First-principles data

| formula | symmetry | case | method | remark | result | experiment |
|---|---|---|---|---|---|---|
| GeScInSe4 | I-4m2 | - | PET-OMat-S (machine-learned potential) | - | formation energy -0.73 eV per atom | - |
| titanium niobium silicide TiNbSi2 | Immm | -3.6% strain along the [010] axis, no transverse cell relaxation | PBEsol | without LO-TO splitting | highest zone-center phonon frequency 400 cm⁻¹ | - |
| WMoO6 | P6/mmm | - | PET-OMat-S (machine-learned potential) | - | volume 15.4 Å³ per atom | - |
| B3NPAs | P3m1 | - | r2SCAN | - | mean electron effective mass 0.29 electron masses | - |
| zinc telluride ZnTe | P63mc | uniaxial strain ε = +1.5% along [11-20] | PBE | - | hole mass (harmonic mean over directions) 0.204 m_e; energy relative to the unstrained cell 1.045 meV/atom; uniaxial stress, positive in tension 0.768 GPa | unstrained ZnTe (phase not stated): hole mass = 0.6 m_e (300 K, zincblende and wurtzite not distinguished) |
| titanium niobium vanadium selenide Ti2NbVSe8 | Pmmm | - | PBE | - | density 5.299 g/cm³; mean distance to the nearest neighbour 2.501 Å; lattice constant a 3.501 Å; lattice constant b 8.805 Å; lattice constant c 8.858 Å; mean distance from the Se site to its 3 nearest neighbours 2.544 Å | - |
| Bi2Sb2S3Te3 | Cm | +0.75% uniaxial strain along [010] | PET-MAD-S 1.6+D3(BJ) (machine-learned potential) | - | volume 29.6 Å³ per atom | - |
| ordered Ga0.75Al0.25As | Pm | +2% biaxial strain in (001), no Poisson relaxation | HSE06@PBE | - | calculated smallest direct gap 1.174 eV | Ga0.75Al0.25As (alloy, F-43m): band gap = 1.81 eV (film, 300 K, direct, reflectivity) |